Relaxed structures from a DFT study of interstitial B in Ga3AlAs4 (P-43m)

They can include metastable forms and reference structures, such as a clean host or a free molecule. Learned potentials proposed many of the starting structures, and made any amorphous part.

A periodic cell (Al6As24BGa18, charge +3), relaxed in r2SCAN with forces of up to 0.18 eV/Å left:
49
Lattice="-5.6712 -5.6712 5.6712 -5.6712 5.6712 5.6712 -5.6712 0 -11.3425" pbc="T T T"
As -6.835 -1.187 -9.975
Ga -8.405 0.078 -8.434
As -9.848 -1.347 -7.034
As -7.055 1.512 -7.021
B -11.251 -5.568 -5.569
Ga -8.497 -2.829 -5.619
Al -5.67 0.027 -5.608
Al -11.265 0.071 -5.585
Ga -8.474 2.895 -5.546
As -10.014 -4.337 -4.338
As -12.717 -1.352 -4.177
As -7.068 -1.404 -4.186
As -9.842 1.447 -4.176
Ga -11.297 -2.833 -2.831
Ga -8.441 0.025 -2.753
Ga -14.113 0.096 -2.753
Ga -2.882 0.174 -2.832
Ga -11.209 2.896 -2.804
As -7.066 -4.223 -1.392
As -9.876 -1.411 -1.401
As -4.196 -1.367 -1.365
As -12.695 1.523 -1.393
As -7.029 1.468 -1.345
As -9.868 4.329 -1.341
As -15.634 -1.192 -1.182
Ga -8.441 -2.778 0.024
Al -11.293 0.034 -0.007
Al -5.645 0.051 0.094
Ga -8.483 2.854 0.063
As -9.929 -4.136 1.442
As -9.886 1.439 1.447
As -7.037 -1.407 1.509
As -12.703 -1.34 1.461
As -4.134 1.444 1.454
As -7.035 4.32 1.512
Ga -14.179 0.029 2.836
Ga -5.503 2.824 2.842
Ga -11.32 -2.751 2.914
Ga -5.575 -2.776 2.924
Ga -8.479 0.053 2.859
Ga -11.306 2.834 2.854
As -9.84 -1.384 4.315
As -7.032 1.498 4.307
Al -6.957 4.392 4.321
As -6.857 -4.297 4.482
Al -11.278 0.064 5.689
Ga -8.418 -2.773 5.753
Ga -8.486 2.87 5.823
As -9.886 1.462 7.175

A periodic cell (Al6As24BGa18, charge +1), relaxed in r2SCAN with forces of up to 0.39 eV/Å left:
49
Lattice="-5.6712 -5.6712 5.6712 -5.6712 5.6712 5.6712 -5.6712 0 -11.3425" pbc="T T T"
As -7.1 1.405 -7.344
Al -5.711 0.016 -5.793
Ga -8.508 2.8 -5.792
Ga -8.588 -2.886 -5.638
Al -11.361 -0.127 -5.642
As -7.098 -1.419 -4.306
As -9.94 1.39 -4.309
As -4.323 1.407 -4.299
As -10.173 -4.257 -4.249
B -11.738 -3.206 -3.194
Ga -2.889 -0.032 -2.886
Ga -8.354 0.158 -2.943
Ga -11.37 2.809 -2.859
Ga -5.673 -2.756 -2.797
Ga -10.628 -2.048 -2.052
As -6.996 1.518 -1.451
As -4.256 -1.405 -1.384
As -12.803 1.379 -1.434
As -9.95 4.222 -1.445
As -9.284 -0.786 -0.798
Al -5.692 -0.003 -0.009
Ga -8.515 2.836 -0.021
Ga -8.367 -2.937 0.135
Al -11.403 0.146 0.135
As -12.827 -1.406 1.367
As -4.312 1.399 1.404
As -7.111 4.236 1.4
As -6.991 -1.457 1.496
As -9.921 1.506 1.507
Ga -11.318 -2.739 2.783
Ga -2.92 -0.086 2.764
Ga -14.293 0.018 2.8
Ga -8.476 -0.005 2.841
Ga -5.708 2.803 2.836
Ga -5.616 -2.925 2.875
As -7.139 -4.305 4.199
As -9.921 -1.389 4.221
As -12.783 1.408 4.196
As -4.3 4.224 4.231
As -4.259 -1.476 4.26
As -7.076 1.36 4.293
Ga -8.586 -2.914 5.592
Al -11.369 -0.021 5.645
Al -5.767 5.6 5.616
Ga -8.536 2.77 5.656
As -7.089 -1.682 7.085
As -9.91 1.333 7.08
As -7.135 4.187 7.061
Ga -8.49 -0.134 8.48

A periodic cell (Al6As24BGa18, charge -1), relaxed in r2SCAN with forces of up to 0.29 eV/Å left:
49
Lattice="-5.6712 -5.6712 5.6712 -5.6712 5.6712 5.6712 -5.6712 0 -11.3425" pbc="T T T"
As -7.154 -1.405 -9.856
As -10.035 -1.548 -6.97
As -7.549 1.199 -6.973
Al -5.137 0.836 -6.502
Ga -8.389 -2.785 -5.575
Al -11.385 -0.003 -5.621
Ga -8.679 2.83 -5.611
Al -11.378 -5.539 -5.474
As -6.847 -1.266 -4.47
As -9.99 1.385 -4.162
As -9.732 -4.194 -4.086
Ga -8.334 -0.046 -2.966
Ga -5.743 -2.834 -2.941
Ga -12.143 -2.91 -2.769
Ga -2.877 -0.043 -2.838
Ga -11.386 2.837 -2.779
B -10.247 -3.322 -2.27
As -9.615 -1.52 -1.513
As -7.085 1.448 -1.462
As -9.884 4.296 -1.504
As -4.315 -1.44 -1.431
As -12.766 1.38 -1.385
Al -11.218 -0.127 -0.175
Al -5.7 0.034 -0.018
Ga -8.535 2.853 -0.039
Ga -8.315 -2.796 0.09
As -12.638 -1.544 1.249
As -9.935 1.373 1.341
As -9.84 -4.226 1.373
As -4.341 1.437 1.445
As -7.106 4.25 1.411
As -7.003 -1.348 1.523
Ga -13.99 -0.155 2.716
Ga -11.299 -2.884 2.766
Ga -3.104 -0.155 2.838
Ga -8.53 0.029 2.835
Ga -5.758 -2.879 2.934
Ga -5.737 2.869 2.897
As -9.984 -1.401 4.208
As -12.725 1.383 4.222
As -7.183 -4.285 4.329
As -7.138 1.43 4.304
As -4.376 4.339 4.363
Ga -8.638 -2.821 5.649
Al -11.349 0.008 5.669
Ga -8.554 2.87 5.699
As -7.336 -1.302 7.038
As -10.008 1.464 7.122
Ga -8.645 0.072 8.58

A periodic cell (Al6As24BGa18, atomic moments summing to 0.5 μB), relaxed in r2SCAN with forces of up to 0.26 eV/Å left:
49
Lattice="-5.6712 -5.6712 5.6712 -5.6712 5.6712 5.6712 -5.6712 0 -11.3425" pbc="T T T"
As -7.083 1.397 -7.368
As -9.93 -1.473 -7.078
Al -5.709 0.015 -5.798
Ga -8.472 2.79 -5.792
Ga -8.585 -2.876 -5.627
Al -11.363 -0.127 -5.641
As -7.092 -1.415 -4.317
As -9.939 1.383 -4.31
As -4.314 1.402 -4.306
As -10.154 -4.213 -4.2
B -11.657 -3.16 -3.155
Ga -14.112 -0.142 -2.861
Ga -2.886 -0.042 -2.888
Ga -8.393 0.101 -2.939
Ga -11.366 2.811 -2.857
Ga -5.666 -2.763 -2.817
Ga -11.121 -1.775 -1.791
As -7.006 1.51 -1.482
As -4.265 -1.407 -1.386
As -12.796 1.396 -1.421
As -9.943 4.22 -1.439
As -9.19 -0.834 -0.828
Al -5.729 -0.009 -0.019
Ga -8.508 2.812 -0.027
Ga -8.386 -2.952 0.077
Al -11.365 0.077 0.066
As -12.823 -1.394 1.374
As -4.319 1.386 1.39
As -7.106 4.226 1.395
As -6.999 -1.489 1.481
As -9.935 1.485 1.482
Ga -11.319 -2.739 2.778
Ga -2.914 -0.091 2.758
Ga -14.285 0.02 2.811
Ga -8.475 -0.012 2.808
Ga -5.692 2.804 2.841
Ga -5.609 -2.925 2.872
As -7.125 -4.32 4.198
As -9.913 -1.389 4.212
As -12.755 1.39 4.193
As -4.27 4.228 4.238
As -7.079 1.352 4.277
Ga -8.584 -2.925 5.58
Al -11.351 -0.024 5.649
Ga -8.529 2.771 5.647
Al -5.719 5.63 5.643
As -7.119 4.194 7.048
As -7.073 -1.709 7.07
As -9.892 1.331 7.085

A periodic cell (Al6As24BGa18, charge +2, atomic moments summing to 0.5 μB), relaxed in r2SCAN with forces of up to 0.16 eV/Å left:
49
Lattice="-5.6712 -5.6712 5.6712 -5.6712 5.6712 5.6712 -5.6712 0 -11.3425" pbc="T T T"
As -6.845 -1.195 -9.97
Ga -8.389 0.073 -8.447
As -9.834 -1.353 -7.048
As -7.057 1.522 -7.016
B -11.246 -5.565 -5.561
Ga -8.492 -2.827 -5.62
Al -5.67 0.041 -5.614
Al -11.271 0.055 -5.602
Ga -8.479 2.905 -5.545
As -10.008 -4.321 -4.33
As -7.062 -1.401 -4.191
As -12.721 -1.346 -4.165
As -9.853 1.447 -4.182
Ga -11.297 -2.825 -2.827
Ga -8.439 0.036 -2.765
Ga -2.876 0.177 -2.847
Ga -11.211 2.917 -2.807
Ga -14.13 0.086 -2.733
As -7.064 -4.217 -1.389
As -9.876 -1.394 -1.405
As -4.199 -1.367 -1.367
As -12.689 1.526 -1.398
As -7.033 1.471 -1.346
As -9.863 4.332 -1.337
As -15.632 -1.199 -1.177
Ga -8.45 -2.773 0.021
Al -11.292 0.046 0.002
Al -5.642 0.036 0.077
Ga -8.479 2.86 0.07
As -9.943 -4.124 1.426
As -4.127 1.416 1.434
As -7.035 -1.412 1.505
As -12.71 -1.33 1.468
As -9.883 1.438 1.461
As -7.031 4.312 1.496
Ga -14.182 0.054 2.844
Ga -5.488 2.819 2.833
Ga -5.582 -2.791 2.934
Ga -11.32 -2.747 2.908
Ga -8.461 0.043 2.872
Ga -11.301 2.847 2.866
As -9.839 -1.389 4.317
As -7.027 1.485 4.311
Al -6.96 4.388 4.326
As -6.863 -4.293 4.482
Al -11.289 0.043 5.695
Ga -8.408 -2.779 5.756
Ga -8.498 2.855 5.832
As -9.906 1.433 7.185

A periodic cell (Al6As24BGa18, charge -3), relaxed in r2SCAN with forces of up to 0.18 eV/Å left:
49
Lattice="-5.6712 -5.6712 5.6712 -5.6712 5.6712 5.6712 -5.6712 0 -11.3425" pbc="T T T"
As -7.049 1.512 -7.271
Ga -8.895 -2.752 -5.779
Al -5.717 0.07 -5.789
Ga -8.501 2.806 -5.747
Al -11.198 -5.425 -5.595
B -10.19 -3.887 -4.647
As -7.244 -1.291 -4.477
As -9.984 1.447 -4.304
As -4.244 1.358 -4.326
Ga -11.334 -2.828 -3.263
As -8.791 -4.04 -3.226
Ga -6.345 -3.167 -3.134
Ga -8.571 0.01 -2.89
Ga -5.655 2.73 -2.892
Ga -11.435 2.829 -2.874
Ga -2.899 -0.058 -2.821
Ga -14.178 0.064 -2.771
As -4.449 -1.499 -1.562
As -10.046 -1.427 -1.547
As -15.621 -1.366 -1.39
As -7.146 1.408 -1.436
As -9.981 4.128 -1.353
As -12.844 1.507 -1.35
Ga -8.589 -2.925 -0.203
Al -11.39 -0.005 -0.055
Al -5.692 -0.023 -0.058
Ga -8.586 2.734 0.074
As -7.212 -1.402 1.31
As -1.39 -1.327 1.329
As -4.293 1.459 1.342
As -12.706 -1.537 1.383
As -10.059 1.357 1.457
As -7.108 4.189 1.456
Ga -5.793 -2.778 2.749
Ga -2.838 0.074 2.724
Ga -8.564 -0.009 2.82
Ga -5.674 2.832 2.865
Ga -13.805 -0.406 3.259
As -4.382 -1.245 4.05
As -7.106 -4.28 4.204
As -9.939 -1.471 4.224
As -7.17 1.464 4.23
As -12.516 1.234 4.624
Ga -8.501 -2.836 5.606
Al -5.745 0.059 5.605
Ga -8.586 2.956 5.608
Al -11.129 -0.137 5.908
As -7.218 -1.285 7.007
As -9.863 1.498 7.176

A periodic cell (Al6As24BGa18, charge -2, atomic moments summing to 0.5 μB), relaxed in r2SCAN with forces of up to 0.16 eV/Å left:
49
Lattice="-5.6712 -5.6712 5.6712 -5.6712 5.6712 5.6712 -5.6712 0 -11.3425" pbc="T T T"
As -7.051 1.485 -7.244
Ga -8.894 -2.755 -5.825
Al -5.746 0.044 -5.74
Ga -8.511 2.814 -5.741
Al -11.269 -5.458 -5.642
B -10.257 -3.909 -4.735
As -7.228 -1.37 -4.41
As -9.972 1.429 -4.302
As -4.268 1.366 -4.309
As -8.741 -4.124 -3.508
Ga -11.308 -2.881 -3.216
Ga -5.993 -2.954 -2.944
Ga -8.569 -0.017 -2.876
Ga -5.661 2.748 -2.866
Ga -11.432 2.811 -2.88
Ga -14.179 0.031 -2.803
Ga -2.902 -0.044 -2.848
As -10.027 -1.47 -1.527
As -4.398 -1.463 -1.506
As -7.149 1.403 -1.439
As -12.849 1.478 -1.38
As -10.025 4.108 -1.319
Ga -8.578 -2.855 -0.069
Al -11.41 -0.025 -0.04
Al -5.708 -0.001 -0.043
Ga -8.566 2.743 0.068
As -1.399 -1.349 1.33
As -4.29 1.47 1.331
As -12.73 -1.53 1.413
As -7.183 -1.388 1.353
As -10.03 1.355 1.438
As -7.116 4.209 1.439
Ga -2.831 0.084 2.707
Ga -5.769 -2.791 2.772
Ga -8.571 -0.004 2.835
Ga -5.674 2.842 2.849
Ga -13.917 -0.405 3.263
As -4.366 -1.226 4.04
As -7.141 -4.272 4.184
As -9.967 -1.435 4.236
As -7.162 1.46 4.221
As -12.619 1.304 4.535
Ga -8.514 -2.814 5.6
Al -5.74 0.052 5.605
Ga -8.566 2.911 5.626
Al -11.211 -0.067 5.851
As -7.177 -1.326 7.015
As -9.88 1.48 7.157
As -9.958 -1.372 9.939

A periodic cell (Al6As24BGa18, charge +1), relaxed in r2SCAN with forces of up to 0.11 eV/Å left:
49
Lattice="-5.6712 -5.6712 5.6712 -5.6712 5.6712 5.6712 -5.6712 0 -11.3425" pbc="T T T"
Ga -8.571 -0.092 -8.38
As -6.91 1.595 -7.166
As -9.908 4.246 -7.07
Al -5.616 0.038 -5.705
Ga -8.454 2.866 -5.679
Ga -8.504 -2.827 -5.604
Al -11.317 -0.017 -5.617
As -7.063 -1.364 -4.287
As -9.874 1.42 -4.275
Ga -12.794 -4.183 -4.188
As -12.751 4.212 -4.24
As -9.992 -4.084 -4.065
As -12.583 -1.489 -4.063
B -11.268 -2.77 -2.769
Ga -14.14 -0.022 -2.785
Ga -8.531 -0.04 -2.839
Ga -2.86 -0.012 -2.844
Ga -11.319 2.81 -2.822
Ga -5.712 2.831 -2.845
As -10.05 -1.519 -1.538
As -7.077 -4.218 -1.411
As -4.251 -1.437 -1.424
As -12.769 1.424 -1.376
As -7.105 1.394 -1.418
As -9.908 4.245 -1.413
Ga -8.551 -2.82 -0.049
Al -16.951 0.015 0.013
Al -11.343 -0.031 -0.028
Al -5.675 -0.019 -0.024
Ga -8.489 2.837 -0.004
As -9.922 -4.227 1.419
As -12.778 -1.366 1.437
As -7.112 -1.414 1.381
As -9.917 1.411 1.371
As -4.279 1.423 1.428
As -7.088 4.251 1.429
Ga -5.679 -2.864 2.773
Ga -8.503 0.022 2.8
Ga -11.336 2.839 2.793
Ga -14.191 0.041 2.893
Ga -5.693 2.833 2.875
As -7.082 -4.248 4.21
As -9.992 -1.334 4.196
As -4.316 -1.498 4.317
As -7.088 1.37 4.286
Ga -8.571 -2.717 5.579
Al -11.362 0.027 5.691
Ga -8.509 2.812 5.662
As -9.882 1.376 7.095

A periodic cell (Al6As24BGa18, charge -1), relaxed in r2SCAN with forces of up to 0.19 eV/Å left:
49
Lattice="-5.6712 -5.6712 5.6712 -5.6712 5.6712 5.6712 -5.6712 0 -11.3425" pbc="T T T"
As -7.106 1.442 -7.203
As -9.824 -1.512 -7.052
Al -5.623 0.183 -5.778
Ga -8.484 2.832 -5.724
Ga -8.375 -2.966 -5.601
As -9.924 -4.373 -4.294
B -6.987 -2.274 -4.28
As -10.004 1.502 -4.334
As -6.563 -0.471 -3.686
Ga -11.288 -2.881 -2.929
Ga -2.873 -0.022 -2.862
Ga -11.42 2.823 -2.856
Ga -5.648 2.794 -2.874
Ga -8.65 0.252 -2.807
As -4.335 -1.55 -1.578
As -9.85 -1.462 -1.516
As -12.736 1.3 -1.474
As -9.997 4.211 -1.387
As -7.115 1.526 -1.336
Ga -8.353 -2.797 -0.063
Al -11.284 -0.1 -0.072
Al -5.636 -0.035 -0.12
Ga -8.52 2.88 0.078
As -9.796 -4.156 1.326
As -9.77 1.202 1.347
As -6.926 -1.459 1.39
As -12.744 -1.447 1.388
As -4.238 1.37 1.351
As -7.067 4.24 1.464
Ga -11.373 2.43 2.661
Ga -5.57 -2.907 2.833
Ga -14.21 -0.097 2.847
Ga -8.387 -0.129 2.81
Ga -2.859 -0.054 2.791
Ga -5.658 2.758 2.801
As -7.073 -4.296 4.216
As -9.88 -1.471 4.228
As -7.055 1.352 4.23
As -4.247 4.212 4.192
As -12.748 1.25 4.285
Ga -8.461 -2.881 5.64
Al -5.622 -0.055 5.615
Ga -8.534 2.811 5.571
Al -5.684 5.6 5.625
Al -11.303 -0.094 5.685
As -7.035 -1.461 7.022
As -9.871 1.355 7.042
As -7.134 4.211 7.031
Ga -8.47 -0.076 8.439

A periodic cell (Al6As24BGa18, charge -1), relaxed in r2SCAN with forces of up to 0.20 eV/Å left:
49
Lattice="-5.6712 -5.6712 5.6712 -5.6712 5.6712 5.6712 -5.6712 0 -11.3425" pbc="T T T"
As -7.095 -1.3 -9.879
As -7.113 1.453 -7.06
As -9.846 -1.476 -7.049
Ga -8.502 2.915 -5.688
Al -11.333 -5.58 -5.63
Ga -8.441 -2.857 -5.646
Al -11.306 -0.087 -5.643
Al -5.703 0.033 -5.646
As -9.961 1.488 -4.293
As -9.916 -4.193 -4.203
As -12.774 -1.381 -4.226
As -7.101 -1.381 -4.221
As -4.304 1.446 -4.239
Ga -14.09 0.157 -2.857
Ga -11.379 -2.8 -2.806
Ga -5.664 -2.751 -2.774
Ga -8.58 0.024 -2.835
Ga -2.879 0.068 -2.796
Ga -5.778 2.79 -2.807
Ga -11.319 2.947 -2.832
As -9.963 -1.404 -1.401
As -15.449 -1.165 -1.369
As -7.177 1.407 -1.374
As -12.656 1.488 -1.406
As -9.91 4.305 -1.365
As -4.302 -1.288 -1.34
Ga -8.552 -2.912 -0.084
Al -11.317 0.045 0.042
Al -5.737 0.08 0.128
Ga -8.501 2.87 0.073
As -7.168 -1.532 1.31
As -12.76 -1.39 1.432
As -7.109 4.378 1.437
As -9.927 1.442 1.5
As -4.338 1.552 1.55
Ga -5.656 -2.813 2.806
Ga -8.755 -0.321 2.797
Ga -14.181 0.015 2.839
Ga -2.888 0.062 2.869
Ga -5.657 3.181 3.029
As -6.683 0.459 3.605
As -12.748 1.416 4.218
As -7.087 -4.196 4.268
As -10.089 -1.535 4.349
B -6.978 2.249 4.295
Ga -8.399 2.957 5.581
Ga -8.532 -2.845 5.739
Al -11.346 0.067 5.7
As -9.851 1.501 7.024

A periodic cell (Al6As24BGa18, charge -1, atomic moments summing to 1 μB), relaxed in r2SCAN with forces of up to 0.27 eV/Å left:
49
Lattice="-5.6712 -5.6712 5.6712 -5.6712 5.6712 5.6712 -5.6712 0 -11.3425" pbc="T T T"
As -7.074 1.418 -7.166
As -9.826 -1.525 -7.06
Al -5.565 0.142 -5.752
Ga -8.393 -3.055 -5.681
Al -11.275 -0.065 -5.709
Ga -8.469 2.814 -5.701
B -6.969 -2.284 -4.518
As -9.942 -4.388 -4.31
As -9.959 1.46 -4.289
As -6.716 -0.53 -3.784
Ga -11.287 -2.896 -2.924
Ga -2.861 -0.009 -2.856
Ga -11.407 2.813 -2.853
Ga -8.659 0.246 -2.647
As -9.878 -1.489 -1.458
As -4.315 -1.521 -1.548
As -12.741 1.25 -1.535
As -9.965 4.209 -1.4
As -7.083 1.553 -1.303
Al -11.306 -0.076 -0.056
Al -5.623 -0.016 -0.08
Ga -8.343 -2.802 -0.04
Ga -8.51 2.896 0.088
As -9.785 -4.156 1.339
As -12.739 -1.44 1.398
As -6.946 -1.431 1.4
As -9.818 1.273 1.362
As -4.219 1.378 1.375
As -7.066 4.263 1.466
Ga -11.398 2.599 2.65
Ga -11.31 -2.866 2.795
Ga -5.586 -2.899 2.823
Ga -14.204 -0.072 2.836
Ga -8.428 -0.095 2.811
Ga -2.839 -0.057 2.815
Ga -5.659 2.771 2.806
As -7.062 -4.309 4.213
As -9.885 -1.467 4.235
As -12.738 1.312 4.243
As -7.048 1.348 4.234
As -4.233 4.196 4.203
Ga -8.457 -2.896 5.625
Ga -8.531 2.794 5.588
Al -5.688 5.576 5.627
Al -11.322 -0.071 5.659
As -7.032 -1.488 7.009
As -9.889 1.345 7.038
As -7.132 4.201 7.038
Ga -8.475 -0.115 8.405

A periodic cell (Al6As24BGa18, charge -2, atomic moments summing to 0.5 μB), relaxed in r2SCAN with forces of up to 0.19 eV/Å left:
49
Lattice="-5.6712 -5.6712 5.6712 -5.6712 5.6712 5.6712 -5.6712 0 -11.3425" pbc="T T T"
As -7.111 1.359 -7.15
As -9.736 4.094 -6.92
Al -5.69 -0.022 -5.767
Ga -8.555 -2.856 -5.733
Ga -8.345 2.758 -5.544
As -10.029 -4.287 -4.383
As -7.128 -1.409 -4.344
As -9.931 1.361 -4.287
Ga -2.947 -0.009 -3.224
Ga -11.384 -2.881 -2.889
Ga -8.512 -0.01 -2.855
Ga -11.384 2.793 -2.921
Ga -5.723 2.879 -2.79
As -7.182 -4.176 -1.558
As -4.268 -1.392 -1.566
As -9.984 -1.414 -1.484
As -12.827 1.391 -1.494
As -9.986 4.198 -1.509
As -7.149 1.441 -1.411
Ga -8.575 -2.821 -0.069
Al -5.704 -0.044 -0.09
Al -11.374 0.02 -0.046
Ga -8.451 3.02 0.049
B -7.563 4.602 0.974
As -10.106 -4.134 1.32
As -4.204 1.289 1.328
As -9.928 1.438 1.331
As -7.142 -1.424 1.365
As -12.735 -1.359 1.47
As -6.159 4.5 2.356
Ga -2.816 -0.097 2.747
Ga -11.378 2.844 2.732
Ga -5.732 -2.889 2.768
Ga -14.294 0.02 2.77
Ga -8.606 -0.04 2.795
Ga -5.375 2.451 3.095
As -7.225 -4.298 4.117
As -4.3 -1.453 4.178
As -10.036 -1.371 4.304
As -7.145 1.284 4.275
Al -5.736 5.593 5.458
Ga -8.539 -2.837 5.598
Al -11.689 -0.02 5.644
Ga -8.581 2.827 5.578
Al -5.7 -0.078 5.663
As -10.026 1.38 6.965
As -7.09 4.195 6.965
As -7.137 -1.464 7.073
Ga -8.633 -0.065 8.453

A periodic cell (Al6As24BGa18, charge -1), relaxed in r2SCAN with forces of up to 0.32 eV/Å left:
49
Lattice="-5.6712 -5.6712 5.6712 -5.6712 5.6712 5.6712 -5.6712 0 -11.3425" pbc="T T T"
As -7.117 1.387 -7.112
As -9.877 4.171 -6.971
Ga -8.547 -2.858 -5.751
Al -5.663 -0.033 -5.78
Ga -8.451 2.802 -5.612
As -7.12 -1.403 -4.398
As -9.962 -4.25 -4.311
As -9.957 1.37 -4.287
As -4.216 1.353 -4.337
As -12.802 -1.441 -4.197
Ga -5.679 -2.773 -3.003
Ga -8.528 -0.063 -2.911
Ga -11.427 2.798 -2.93
Ga -5.629 2.771 -2.879
Ga -11.374 -2.877 -2.842
Ga -2.86 0.036 -2.76
As -7.133 -4.119 -1.635
As -10.004 4.211 -1.577
As -9.965 -1.424 -1.453
As -4.312 -1.428 -1.467
As -7.101 1.346 -1.533
As -12.82 1.384 -1.479
Ga -8.481 2.871 -0.2
Ga -8.518 -2.841 -0.081
Al -11.357 0.019 -0.035
Al -5.719 -0.01 -0.032
Al -0.042 -0.006 -0.029
B -7.268 4.331 0.447
As -9.894 1.455 1.312
As -12.705 -1.437 1.417
As -7.133 -1.429 1.373
As -4.326 1.398 1.438
As -6.504 4.567 2.202
Ga -5.743 -2.873 2.795
Ga -14.21 -0.01 2.758
Ga -8.571 -0.027 2.773
Ga -2.869 -0.038 2.791
Ga -5.656 2.58 3.145
As -9.968 -1.421 4.216
As -4.307 -1.45 4.2
As -7.168 -4.167 4.33
As -7.215 1.242 4.37
Al -11.55 0.037 5.426
Ga -8.591 -2.777 5.729
Al -5.709 -0.099 5.699
Ga -8.622 2.799 5.662
As -10.057 1.352 7.008
As -7.157 4.23 7.005
Ga -8.623 -0.043 8.49

A periodic cell (Al6As24BGa18, atomic moments summing to 0.5 μB), relaxed in r2SCAN with forces of up to 0.15 eV/Å left:
49
Lattice="-5.6712 -5.6712 5.6712 -5.6712 5.6712 5.6712 -5.6712 0 -11.3425" pbc="T T T"
As -7.108 1.389 -7.118
As -9.86 4.205 -6.993
Al -5.692 -0.055 -5.752
Ga -8.55 -2.862 -5.746
Ga -8.457 2.798 -5.629
As -7.124 -1.453 -4.354
As -9.955 -4.259 -4.304
As -9.955 1.378 -4.303
As -4.268 1.388 -4.342
As -12.79 -1.403 -4.217
Ga -11.371 -2.868 -2.862
Ga -8.551 -0.076 -2.929
Ga -11.424 2.792 -2.937
Ga -5.668 2.789 -2.877
Ga -2.986 0.132 -2.695
As -7.117 1.324 -1.557
As -10.026 4.218 -1.574
As -7.136 -4.224 -1.533
As -9.965 -1.435 -1.459
As -12.803 1.396 -1.467
As -4.327 -1.45 -1.443
Ga -8.556 2.795 -0.262
Ga -8.517 -2.836 -0.069
Al -11.368 -0.004 -0.042
Al -5.739 -0.013 -0.036
Al -0.034 -0.003 -0.029
B -7.278 4.142 0.504
As -1.467 -1.419 1.349
As -9.918 1.437 1.316
As -12.737 -1.435 1.411
As -7.125 -1.441 1.383
As -4.3 1.403 1.392
As -6.598 4.693 2.193
Ga -11.364 2.829 2.724
Ga -5.719 -2.876 2.794
Ga -14.224 -0.022 2.766
Ga -8.56 -0.014 2.761
Ga -2.868 -0.026 2.802
Ga -5.568 2.653 3.048
As -9.946 -1.438 4.208
As -4.3 -1.444 4.196
As -7.16 -4.161 4.333
As -7.17 1.336 4.274
Al -11.461 -0.037 5.518
Ga -8.553 -2.763 5.729
Al -5.706 -0.057 5.651
Ga -8.564 2.824 5.657
As -9.996 1.377 7.007
Ga -8.578 -0.011 8.495

A periodic cell (Al6As24BGa18, atomic moments summing to 0.5 μB), relaxed in r2SCAN with forces of up to 0.64 eV/Å left:
49
Lattice="-5.6712 -5.6712 5.6712 -5.6712 5.6712 5.6712 -5.6712 0 -11.3425" pbc="T T T"
As -7.066 1.469 -7.196
As -9.814 -1.511 -7.045
Al -5.467 0.252 -5.849
Ga -8.448 -3.093 -5.676
Al -11.271 -0.047 -5.712
Ga -8.465 2.83 -5.7
As -9.967 -4.395 -4.278
B -7.093 -2.459 -4.318
As -9.964 1.484 -4.29
As -6.893 -0.559 -4.104
Ga -11.301 -2.839 -2.946
Ga -2.842 -0.045 -2.858
Ga -11.418 2.837 -2.873
Ga -8.65 0.261 -2.663
As -4.327 -1.52 -1.558
As -9.861 -1.478 -1.466
As -12.724 1.276 -1.517
As -9.947 4.192 -1.412
As -7.046 1.504 -1.34
Al -5.604 -0.036 -0.064
Ga -8.356 -2.8 -0.027
Al -11.29 -0.075 -0.05
Ga -8.491 2.861 0.069
As -9.787 -4.162 1.388
As -12.727 -1.432 1.401
As -6.947 -1.437 1.408
As -9.807 1.268 1.373
As -4.21 1.375 1.381
As -7.05 4.23 1.455
Ga -11.373 2.534 2.734
Ga -5.582 -2.883 2.841
Ga -11.301 -2.84 2.813
Ga -14.189 -0.079 2.837
Ga -8.405 -0.085 2.825
Ga -2.822 -0.054 2.819
Ga -5.639 2.769 2.815
As -7.064 -4.308 4.209
As -9.871 -1.454 4.241
As -7.038 1.369 4.239
As -4.229 4.209 4.208
As -12.753 1.275 4.299
Ga -8.455 -2.898 5.628
Ga -8.543 2.792 5.579
Al -5.694 5.583 5.621
Al -11.302 -0.081 5.688
As -7.044 -1.451 6.994
As -7.143 4.211 7.021
As -9.893 1.369 7.051
Ga -8.48 -0.09 8.416

A periodic cell (Al6As24BGa18, charge -3), relaxed in r2SCAN with forces of up to 0.13 eV/Å left:
49
Lattice="-5.6712 -5.6712 5.6712 -5.6712 5.6712 5.6712 -5.6712 0 -11.3425" pbc="T T T"
As -7.074 1.324 -7.184
As -9.606 4.001 -6.841
Al -5.683 -0.04 -5.77
Ga -8.568 -2.887 -5.734
Ga -8.235 2.675 -5.485
As -10.11 -4.363 -4.511
As -7.138 -1.411 -4.34
As -9.912 1.342 -4.269
Ga -2.96 0.036 -3.21
Ga -11.361 -2.914 -2.951
Ga -5.714 -2.821 -2.93
Ga -11.368 2.8 -2.914
Ga -8.501 -0.011 -2.819
As -7.205 -4.182 -1.572
As -4.268 -1.375 -1.568
As -9.996 -1.427 -1.496
As -12.85 1.379 -1.534
As -9.938 4.2 -1.488
As -7.147 1.473 -1.377
Ga -8.594 -2.831 -0.075
Al -11.383 0.039 -0.07
Al -5.706 -0.04 -0.091
Ga -8.391 3.085 0.149
B -7.491 4.651 1.113
As -10.141 -4.121 1.32
As -7.169 -1.405 1.347
As -4.213 1.287 1.334
As -9.93 1.451 1.331
As -12.709 -1.34 1.488
As -6.046 4.521 2.53
Ga -2.795 -0.122 2.707
Ga -14.337 0.051 2.71
Ga -5.757 -2.843 2.764
Ga -8.617 -0.035 2.806
Ga -11.386 -2.77 2.91
Ga -5.308 2.437 3.159
As -7.304 -4.191 4.105
As -4.289 -1.442 4.17
As -10.058 -1.326 4.336
As -7.145 1.286 4.277
Al -5.875 5.408 5.077
Ga -8.584 -2.792 5.622
Ga -8.587 2.844 5.581
Al -5.704 -0.078 5.66
Al -11.718 -0.001 5.692
As -7.048 4.197 6.912
As -10.043 1.422 6.966
As -7.147 -1.459 7.076
Ga -8.742 -0.14 8.43
